{"compound": "KCdP", "space_group": "P6₃/mmc", "method": "vdW-DF", "lowest zone-centre optic mode frequency (negative when imaginary) [cm^-1]": 50.15}
{"compound": "SrRh₂Sn₂", "space_group": "I4/mmm", "system": "on the lattice of SrAg2Sn2", "method": "DFT (PBEsol)", "ρ_0λ along c [10⁻¹⁶ Ω m²]": 21.12}
{"compound": "Al₆PAs₅", "space_group": "P4̄m2", "system": "at 4 GPa", "method": "r2SCAN meta-GGA", "cell length a [Å]": 3.929, "c lattice constant [Å]": 16.66, "crystallographic density D_x [g/cm^3]": 3.663, "mean distance to the closest neighbouring atom [Å]": 2.401, "minimum first-shell distance around As [Å]": 2.414, "largest As–ligand distance in the first coordination shell [Å]": 2.416}
{"compound": "NbFeAs", "space_group": "F4̄3m", "method": "DFT (PBEsol)", "remark": "without LO-TO splitting", "highest-frequency Γ mode without LO–TO splitting [cm^-1]": 290}
{"compound": "YAlO2S", "space_group": "P4mm", "method": "r2SCAN meta-GGA", "remark": "without LO-TO splitting", "highest-frequency Γ mode without LO–TO splitting [cm^-1]": 636}
{"compound": "RbLiGa₂S₄", "space_group": "I4̄", "method": "PET-OMAD-S (machine-learned potential)", "V/N [Å^3/atom]": 23.3}
{"compound": "LiYS₂", "space_group": "I4₁/amd", "system": "+0.8% biaxial strain in the (001) plane", "method": "r2SCAN meta-GGA", "energy difference ΔE with respect to the unstrained lattice [meV per atom]": 1.354, "average in-plane stress (tensile positive) [GPa]": 1.295}
{"compound": "K₃RbBr₄", "space_group": "Cmmm", "method": "r2SCAN meta-GGA", "conduction-band effective mass [m0]": 0.39}
{"compound": "NiRhF₆", "space_group": "R3̄", "system": "on the lattice of ZnRhF6", "method": "r²SCAN+rVV10", "magnetization M [Bohr magnetons per atom]": 0.38}
{"compound": "BaMg₂AuZn", "space_group": "I4mm", "method": "DFT (PBEsol)", "bulk resistivity at room temperature [μΩ-cm]": 22.0}
{"compound": "MgBeSe₂", "space_group": "P4̄m2", "method": "PET-OMAD-S (machine-learned potential)", "orientation-averaged phonon thermal conductivity at 300 K [W/(m K)]": 23.41, "lattice contribution to the thermal conductivity normal to the c axis at 300 K [W/(m K)]": 26.30, "lattice thermal conductivity κ_L along c at 300 K [W/(m K)]": 17.64, "mean phonon thermal conductivity κ_ph at 300 K, excluding phonon-isotope scattering [W/(m K)]": 26.03}
{"compound": "Ir₄P₄Te₃S", "space_group": "R3", "method": "HSE06 hybrid DFT", "theoretical E_g (direct) [eV]": 2.195}
{"compound": "Sr₂CAs₂ClBr", "space_group": "Cm", "method": "DFT (PBEsol)", "remark": "doubtful", "conduction-band effective mass [m0]": 2.20}
{"compound": "Ca₂ZnO₃", "space_group": "P2₁/m", "method": "SevenNet-l3i5 (machine-learned potential)", "V/N [Å^3/atom]": 12.8}
{"compound": "Hf₄AgN₂S", "space_group": "P6̄m2", "method": "HSE06 hybrid DFT", "density of states within about 0.2 eV of the Fermi energy [states/eV per atom]": 0.338}
{"compound": "CsRbNaAlH₆", "space_group": "F4̄3m", "method": "DFT-LDA", "V/N [Å^3/atom]": 13.8}
{"compound": "Hf3SSe4Te", "space_group": "P3m1", "system": "-1% uniaxial strain along [11-20]", "method": "HSE06+D3(BJ)", "theoretical electronic band gap [eV]": 0.00}
{"compound": "HgGaBr₄", "space_group": "P1̄", "system": "at 3 GPa", "method": "HSE06+D3(BJ)", "theoretical electronic band gap [eV]": 3.37}
{"compound": "CaLaGa4", "space_group": "Imm2", "method": "HSE06 hybrid DFT", "lowest zone-centre optic mode frequency (negative when imaginary) [cm^-1]": 61.84}
{"compound": "GeTiO4", "space_group": "Cmmm", "method": "DFT (PBEsol)", "V/N [Å^3/atom]": 10.0}
{"compound": "CdSrICl₃", "space_group": "R3m", "method": "DFT (PBEsol)", "remark": "without LO-TO splitting", "highest-frequency Γ mode without LO–TO splitting [cm^-1]": 218}
{"compound": "Ga₈NP₇", "space_group": "P4̄m2", "system": "on the lattice of Al8NP7", "method": "r2SCAN meta-GGA", "mean distance to the closest neighbouring atom [Å]": 2.236, "average distance from the Ga site to its first coordination shell [Å]": 2.280}
{"compound": "Hg₄As₅P₃", "space_group": "P1", "method": "HISS", "mixing energy relative to HgP₂ and HgAs₂ in the Pna21 structure [meV per atom]": 24.36}
{"compound": "bromosilane", "space_group": "Cmc2₁", "system": "at 3 GPa", "method": "evGW@r²SCAN", "theoretical E_g (direct) [eV]": 7.946}